Calculated properties

Hf2CrN (space group P-3m1) by PET-OMat-S (machine-learned potential) => formation enthalpy -0.7 eV/atom
TiAgB (space group Cmcm) by r2SCAN+SOC => volume per atom 13 Å^3/atom
Na2ZnSnSTe3 (space group Cm) by PBEsol+SOC => DOS near E$_F$ (about ±0.2 eV) 0.083 states/eV per atom
Sr$_3$Hg$_2$Mg$_2$P$_4$ (space group P$\bar{3}$m1) by PET-OMAD-S (machine-learned potential) => G$_H$ 29.77 GPa, Hill-averaged Young's modulus 74.91 GPa, C$_{11}$ 97.07 GPa, C$_{12}$ 34.04 GPa, C$_{13}$ 34.38 GPa, C$_{33}$ 70.36 GPa